| crystal | space group | method | remark | direct absorption edge (α = 1 μm⁻¹) [eV] | theoretical energy difference ΔE (absorption onset minus band gap) [eV] | direct absorption edge (α = 10 μm⁻¹) [eV] | α at 589 nm (direct transitions only) [per μm] | photovoltaic efficiency limit of a 0.5 μm film from direct optical transitions [%] |
|---|---|---|---|---|---|---|---|---|
| santite (KB₅O₆(OH)₄·2H₂O) | - | r2SCAN+rVV10 shifted to the HSE06 gap | - | 8.24 | 0.67 | 9.43 | 0.00 | 0.0 |
| C₁₉H₁₄FN₃O₃ | No. 2 | r2SCAN+rVV10 shifted to the HSE06 gap | - | 3.52 | 0.03 | 3.61 | 0.00 | 1.1 |
| CmTaO₄ | No. 13 | r2SCAN shifted to the HSE06 gap | - | 5.49 | 0.23 | 5.64 | 0.00 | 0.0 |
| zircosulfate (Zr(SO₄)₂·4H₂O) | - | r2SCAN+rVV10 shifted to the HSE06 gap | - | 5.97 | 0.12 | 6.44 | 0.00 | 0.0 |
| KAg₂RhCl₆ | No. 148 | r2SCAN+rVV10 shifted to the HSE06 gap | - | 3.24 | 0.09 | 3.47 | 0.00 | 2.5 |
| KZrPS5 | C2/m | r2SCAN+rVV10 shifted to the HSE06 gap | - | 2.94 | 0.26 | 3.10 | 0.00 | 4.9 |
| Mn₂(OH)₂BrCl | No. 156 | r2SCAN+U+rVV10 shifted to the HSE06 gap | - | 4.85 | 0.91 | 5.60 | 0.00 | 0.0 |
| Sr₂YBiO₆ | No. 14 | r2SCAN shifted to the HSE06 gap | - | 4.19 | 0.37 | 4.44 | 0.00 | 0.0 |
| LiGa(CO3)2 | R-3 | r2SCAN shifted to the HSE06 gap | - | 6.68 | 0.81 | 7.03 | 0.00 | 0.0 |
| Cs₂EuI₂Cl₂ | No. 139 | r2SCAN+rVV10 shifted to the HSE06 gap | - | 3.39 | 0.00 | 3.98 | 0.00 | 1.5 |
| Cu₂NiF₉ | No. 5 | r2SCAN+U shifted to the HSE06 gap | - | 3.32 | 0.10 | 3.52 | 0.00 | 2.1 |
| LiSmS₂ | No. 166 | r2SCAN shifted to the HSE06 gap | 4f levels left out | 3.65 | 0.97 | 3.70 | 0.00 | 0.5 |
| BaTeO4 | Pbcn | r2SCAN shifted to the HSE06 gap | - | 5.02 | 0.80 | 5.42 | 0.00 | 0.0 |
| CoSeO₄·H₂O | No. 15 | r2SCAN+U shifted to the HSE06 gap | - | 4.93 | 0.48 | 5.58 | 0.00 | 0.0 |
| CsAgGa₂Cl₈ | No. 147 | r2SCAN+rVV10 shifted to the HSE06 gap | - | 5.30 | 0.64 | 5.72 | 0.00 | 0.0 |
| Cs2CrO4 | Pnma | r2SCAN shifted to the HSE06 gap | - | 4.68 | 0.02 | 4.71 | 0.00 | 0.0 |